Computed values

formula; system; method; remark; result
V_O in an Pt(111)/m-HfO2(010)/Pt(111) stack; in m-HfO2, 4.5 Å from the outermost atomic plane of the electrode at interface 2, coordinated by 3 Hf, 9.4×10¹³ cm⁻²; HSE06; "one site in one model; includes a wider rearrangement of the stack; run without spin; not checked against measurements"; "E^f at EF of the metal electrode, vs. O2 molecules 4.19 eV; ΔE(O at this site → O interstitial inside the metal electrode), negative if downhill 5.35 eV; energy change on moving this site's O atom to the closer interface (negative if energetically favorable) 1.78 eV"
Al substituting for Zr in a TiN(001)/monoclinic ZrO2(010)/TiN(001) stack carrying 5.5 extra O atoms per nm²; in m-ZrO2, 10.8 Å from the outermost atomic plane of the electrode at interface 1, coordinated by 7 O, 9.2×10¹³ cm⁻²; LAK; "one site in one model; not checked against measurements"; formation energy at the electrode's Fermi level, against fcc Al and hcp Zr 2.60 eV
an O vacancy in a stack of amorphous HfO2 between TiN(001) electrodes; 5.5 Å from the electrode's outer plane at interface 2, in the amorphous HfO2, at a site bonded to 3 Hf, 8.6×10¹³ per cm²; LAK; "one site in one model; includes another atom's leaving its site; includes a wider rearrangement of the stack; not checked against measurements"; "E^f at EF of the metal electrode, vs. O2 molecules 6.54 eV; ΔE(O at this site → O interstitial inside the metal electrode), negative if downhill 8.44 eV; energy to transfer this site's O onto an already vacant N site of the electrode (negative if energetically favourable) 2.02 eV; energy change on moving this site's O atom to the closer interface (negative if energetically favorable) 1.60 eV"
substitutional N at the O site in orthorhombic Hf0.5Zr0.5O2 between TiN(111) electrodes with an excess of 5.6 O per nm²; interface 1, 6.3 Å between the site and the outermost electrode plane, in o-phase Hf0.5Zr0.5O2, nearest neighbours 2 Hf and 1 Zr, 6.3·10¹³ cm⁻²; HSE06; "one site in one model; the defect moves or rebonds away from this site; run without spin; not checked against measurements"; E_f at the electrode's EF (N2 and O2 molecule references) 2.23 eV
O interstitial in a stack of monoclinic HfO2(001) between two TaC(001) electrodes; 3.9 Å into the electrode, measured from interface 2, 7.5×10¹³/cm²; LAK; "one site in one model; not checked against measurements"; E^f at EF of the metal electrode, vs. O2 molecules 1.68 eV
V_O defect in a stack of a-HfO2 sandwiched between W(110) electrodes; in a-HfO2, 5.8 Å from the outermost atomic plane of the electrode at interface 1, coordinated by 4 Hf, 8.8×10¹³ cm⁻²; LAK; "one site in one model; not checked against measurements"; "E^f at EF of the metal electrode, vs. O2 molecules 5.88 eV; ΔE(O at this site → O interstitial inside the metal electrode), negative if downhill 6.55 eV; energy change on moving this site's O atom to the closer interface (negative if energetically favorable) 1.59 eV"
V_O defect in a stack of a-Al2O3 sandwiched between Mo(110) electrodes; in a-Al2O3, 7.3 Å from the outermost atomic plane of the electrode at interface 2, coordinated by 3 Al, 8.9×10¹³ cm⁻²; LAK; "one site in one model; not checked against measurements"; "E^f at EF of the metal electrode, vs. O2 molecules 6.00 eV; ΔE(O at this site → O interstitial inside the metal electrode), negative if downhill 5.33 eV; energy change on moving this site's O atom to the closer interface (negative if energetically favorable) 2.18 eV"
O site occupied by N in a stack of amorphous HfO2 between two TaN(001) contacts; interface 1, 2.1 Å from the electrode's outermost plane, site bonded to 3 Hf and 1 Ta, 8.0×10¹³ /cm²; PBEsol; "one site in one model; not checked against measurements"; E_f at the electrode's EF (N2 and O2 molecule references) 2.28 eV